First-principles data

When Fr2 K1 Ta1 Te4 (#121) is calculated with hybrid DFT (HSE06), the theoretical band gap is 2.11 eV.
When Sc6 Sn2 Zn1 (#189) is calculated with DFT (r2SCAN), the theoretical band gap is 0.00 eV.
We ran hybrid DFT (HSE06) on Mn9(PO4)8 (P-1) and found that its theoretical band gap is 0.52 eV.
We ran DFT (r2SCAN) on Ca5Ag2Zn (I4/mcm) and found that its theoretical band gap is 0.00 eV.
When K6 Sb3 Tl2 (#15) is calculated with hybrid DFT (HSE06), the theoretical band gap is 0.51 eV.
We ran hybrid DFT (HSE06) on Ba2 Cd1 O6 U1 (#12) and found that its theoretical band gap is 3.64 eV.
When LaAsSe (Pnma) is calculated with hybrid DFT (HSE06), the theoretical band gap is 0.00 eV.
When Cl6 Na2 Te1 (#148) is calculated with hybrid DFT (HSE06), the theoretical band gap is 3.86 eV.
We ran hybrid DFT (HSE06) on La2MoO4(SeO3)2 (P-1) and found that its theoretical band gap is 4.59 eV.
We ran hybrid DFT (HSE06) on F6 Mg1 Pb1 (#148) and found that its theoretical band gap is 5.44 eV.
When Mg6Cu16Si7 (Fm-3m) is calculated with hybrid DFT (HSE06), the theoretical band gap is 0.00 eV.
When B1 Li1 O3 Sr1 (#14) is calculated with hybrid DFT (HSE06), the theoretical band gap is 6.23 eV. Experiment gives B1 Li1 O3 Sr1 (P21/c) an optical gap of 5.81 eV (powder, sol-gel phosphor host, Gd-doped samples studied, diffuse reflectance).